compound & symmetry & functional & result \\
\hline
tetragonal GaAl$_8$ & I4/mmm & r2SCAN & net spin moment 0.00 Bohr magnetons per atom \\
tetragonal MnAlSi & I4mm & r2SCAN & average volume per atom 11.9 Å³ per atom \\